DFT results

WMoSe4 (P-6m2) by r²SCAN => hole mass in the heaviest direction 1.11 mₑ, holes' distance to the next band at their edge 0.84 eV, electrons' least distance to the next band, among the states near their edge 0.32 eV, holes' least distance to the next band, among the states near their edge 0.33 eV, mean mass of the heavier carrier 1.04 mₑ
V2MoO8 (Cm) by r²SCAN => electronic permittivity 5.25, lowest optical vibration -240 cm⁻¹, highest vibration at Γ, with the longitudinal shift 1069 cm⁻¹, largest principal refractive index 2.56, largest principal Born charge of V 10.64 e
Cs4TaP3 (Immm) by r²SCAN+rVV10 => volume 41.6 Å³/atom
Na2PbO3 (C2/m) by r²SCAN => bulk modulus 78 GPa